DFT results

| compound | symmetry | system | method | remark | result |
|---|---|---|---|---|---|
| HfZrO<sub>4</sub> | Pc | W atom occupying a Hf lattice site (W<sub>Hf</sub>), polar orthorhombic phase, Hf and Zr in alternate (001) planes, charge 0, spin 1, about C1 symmetry, nucleus: Zr with 7 O at 2.04 to 2.26 Å, 3.44 Å from the atom with the most spin | HSE06 | - | net spin on the atom (in its Voronoi cell) 0.005 electrons; net s spin on the atom (in its PAW sphere) 0.002 electrons; net d spin on the atom (in its PAW sphere) 0.003 electrons |
| monoclinic ZrO2 | P21/c | C on O's site next to Ti on Zr's site, charge +1, spin 1/2, on the O site with 3 Zr at a mean 2.09 Å, about C1 symmetry, nucleus: Zr with 6 O at 2.04 to 2.28 Å and 1 C at 2.39 Å, 2.39 Å from the atom with the most spin | DD-PBE0 on HSE06 geometries | this charge is never the stable one | net spin on the atom (in its Voronoi cell) 0.015 electrons |
| α-Al2O3 | R-3c | Si on Al's site next to Zn on Al's site, charge +1, spin 1/2, about C1 symmetry, nucleus: Si with 6 O at 1.73 to 1.88 Å, part of the defect, 3.23 Å from the atom with the most spin | DD-PBE0 on HSE06 geometries | - | net spin on the atom (in its Voronoi cell) 0.000 electrons |
| C-type Y<sub>2</sub>O<sub>3</sub> | - | Fe atom occupying an Y lattice site (Fe<sub>Y</sub>), charge -2, spin 3/2, on the Y site with 6 O at a mean 2.28 Å, about C1 symmetry, nucleus: Y with 6 O at 2.23 to 2.35 Å, 3.27 Å from the atom with the most spin | r2SCAN on HSE06 geometries | - | net spin on the atom (in its Voronoi cell) -0.057 electrons |
| hexagonal La<sub>2</sub>O<sub>3</sub> | - | Y-vacancy pair (Y<sub>La</sub>–V<sub>O</sub>), charge +1, spin 1/2, on the O site with 6 La at a mean 2.73 Å, about Cs symmetry, nucleus: La with 7 O at 2.35 to 2.75 Å, 3.82 Å from the atom with the most spin | HSE06 | - | net spin on the atom (in its Voronoi cell) 0.001 electrons |
| baddeleyite-type HfO<sub>2</sub> | - | In-Li pair (In<sub>Hf</sub>–Li<sub>i</sub>), charge -1, spin 1/2, about C1 symmetry, nucleus: Hf with 7 O at 2.07 to 2.24 Å and 1 Li at 2.53 Å, with the most spin | PBEsol on HSE06 geometries | this charge is never the stable one | net spin on the atom (in its Voronoi cell) 0.236 electrons |
| AlN | - | Zr-H pair (Zr<sub>Al</sub>–H<sub>i</sub>), charge +1, spin 1/2, about Cs symmetry, nucleus: Zr with 5 N at 2.04 to 2.90 Å and 1 H at 2.09 Å, part of the defect, 2.09 Å from the atom with the most spin | PBEsol on HSE06 geometries | this charge is never the stable one | net spin on the atom (in its Voronoi cell) 0.025 electrons |
| cubic diamond (C) | - | substitutional In atom (In<sub>C</sub>), charge +1, spin 1, about C3v symmetry, nucleus: C with 4 C at 1.52 to 1.54 Å, 3.67 Å from the atom with the most spin, mean of 6 alike | r2SCAN on HSE06 geometries | - | net spin on the atom (in its Voronoi cell) 0.013 electrons |
| argutite (GeO<sub>2</sub>) | - | Cu atom occupying a Ge lattice site (Cu<sub>Ge</sub>), charge -2, spin 1/2, about C2h symmetry, nucleus: Cu with 6 O at 1.95 to 2.05 Å, part of the defect and with the most spin | DD-PBE0 on HSE06 geometries | - | net spin on the atom (in its Voronoi cell) 0.800 electrons |
| 4H-SiC | - | Mg-C pair (Mg<sub>Si</sub>–C<sub>i</sub>), 4H polytype, charge +1, spin 1/2, on the quasi-cubic site of Si, about Cs symmetry, nucleus: Si with 4 C at 1.87 to 1.88 Å, 2.52 Å from the atom with the most spin, mean of 2 alike | DD-PBE0 on HSE06 geometries | - | net spin on the atom (in its Voronoi cell) 0.024 electrons |
| Si<sub>2</sub>N<sub>2</sub>O | Cmc2<sub>1</sub> | F-N pair (F<sub>O</sub>–N<sub>O</sub>), charge +1, spin 1/2, about Cs symmetry, nucleus: Si with 4 N at 1.70 to 1.74 Å, 1.7 Å from the atom with the most spin, mean of 2 alike | PBEsol on HSE06 geometries | - | net spin on the atom (in its Voronoi cell) 0.003 electrons |
| rutile TiO<sub>2</sub> | P4<sub>2</sub>/mnm | vanadium atom occupying a Ti lattice site, charge -1, spin 1, about D2h symmetry, nucleus: Ti with 6 O at 1.89 to 2.00 Å, 2.92 Å from the atom with the most spin, mean of 2 alike | PBEsol on HSE06 geometries | - | net spin on the atom (in its Voronoi cell) 0.045 electrons |
| quartz (SiO<sub>2</sub>) | P3<sub>2</sub>21 | B-Li pair (B<sub>Si</sub>–Li<sub>i</sub>), charge -1, spin 1/2, about C1 symmetry, nucleus: Si with 4 O at 1.60 to 1.63 Å, 3.17 Å from the atom with the most spin | HSE06 | this charge is never the stable one | net spin on the atom (in its Voronoi cell) 0.013 electrons; net s spin on the atom (in its PAW sphere) 0.003 electrons; net p spin on the atom (in its PAW sphere) 0.005 electrons; net d spin on the atom (in its PAW sphere) 0.003 electrons |
| zinc-blende SiGe | F-43m | W at an interstitial site (W<sub>i</sub>), an ordered alloy, charge +1, spin 1/2, about C3v symmetry, nucleus: Si with 4 Ge at 2.40 to 2.43 Å and 1 W at 2.52 Å, 2.52 Å from the atom with the most spin | HSE06 | sensitive to the k-mesh | net spin on the atom (in its Voronoi cell) 0.014 electrons; net s spin on the atom (in its PAW sphere) -0.006 electrons; net p spin on the atom (in its PAW sphere) -0.017 electrons; net d spin on the atom (in its PAW sphere) 0.016 electrons |
| hafnon (HfSiO<sub>4</sub>) | - | La-P pair (La<sub>Hf</sub>–P<sub>Si</sub>), charge +1, spin 1/2, about C2v symmetry, nucleus: P with 4 O at 1.53 to 1.54 Å, part of the defect, 5.31 Å from the atom with the most spin | DD-PBE0 on HSE06 geometries | - | net spin on the atom (in its Voronoi cell) 0.000 electrons |
| zinc-blende GaP | F-43m | vacancy of Ga next to interstitial H, charge -1, spin 1/2, about Cs symmetry, nucleus: P with 3 Ga at 2.32 to 2.34 Å, 3.67 Å from the atom with the most spin, mean of 2 alike | HSE06 | - | net spin on the atom (in its Voronoi cell) 0.048 electrons; net s spin on the atom (in its PAW sphere) 0.005 electrons; net p spin on the atom (in its PAW sphere) 0.025 electrons |
| tetragonal SrTiO<sub>3</sub> | - | Ru atom occupying a Ti lattice site (Ru<sub>Ti</sub>), charge 0, spin 1, about C1 symmetry, nucleus: Ti with 6 O at 1.87 to 2.04 Å, 3.92 Å from the atom with the most spin | HSE06 | some of the distortion may be the host's own | net spin on the atom (in its Voronoi cell) 0.006 electrons; net p spin on the atom (in its PAW sphere) -0.001 electrons; net d spin on the atom (in its PAW sphere) 0.005 electrons |
| zinc-blende GaAs | F-43m | interstitial Co, charge +1, spin 1, about Td symmetry, nucleus: Ga with 4 As at 2.41 to 2.49 Å and 1 Co at 2.57 Å, 2.57 Å from the atom with the most spin, mean of 4 alike | r2SCAN on HSE06 geometries | - | net spin on the atom (in its Voronoi cell) 0.003 electrons |
| diamond cubic Si | Fd-3m | Pt on Si's site next to Sb on Si's site, charge 0, spin 1/2, about Cs symmetry, nucleus: Si with 4 Si at 2.35 to 2.36 Å, 5.91 Å from the atom with the most spin, mean of 2 alike | r2SCAN on HSE06 geometries | - | net spin on the atom (in its Voronoi cell) 0.030 electrons |
| Ge | - | substitutional Co atom (Co<sub>Ge</sub>), at the measured lattice, charge 0, spin 1/2, about C3v symmetry, nucleus: Ge with 4 Ge at 2.45 Å, 6.18 Å from the atom with the most spin, mean of 3 alike | PBEsol on HSE06 geometries | another electronic state than HSE06's; may be spin-contaminated | net spin on the atom (in its Voronoi cell) 0.011 electrons |
| InP | - | Mg-vacancy pair (Mg<sub>In</sub>–V<sub>P</sub>), charge +1, spin 1/2, about C3v symmetry, nucleus: P with 4 In at 2.55 to 2.56 Å, 6.31 Å from the atom with the most spin, mean of 6 alike | DD-PBE0 on HSE06 geometries | this charge is never the stable one | net spin on the atom (in its Voronoi cell) 0.004 electrons |
| rutile SnO2 | P42/mnm | Sb on Sn's site next to Zn on Sn's site, charge +1, spin 1, about C1 symmetry, nucleus: Sn with 6 O at 2.02 to 2.17 Å, 4.92 Å from the atom with the most spin | r2SCAN on HSE06 geometries | - | net spin on the atom (in its Voronoi cell) -0.007 electrons |
| β-Ga<sub>2</sub>O<sub>3</sub> | - | Rh atom occupying a Ga lattice site (Rh<sub>Ga</sub>), charge +1, spin 1/2, on the Ga site with 6 O at a mean 2.00 Å, about Cs symmetry, nucleus: Rh with 6 O at 1.93 to 2.03 Å, part of the defect and with the most spin | DD-PBE0 on HSE06 geometries | - | net spin on the atom (in its Voronoi cell) 0.712 electrons |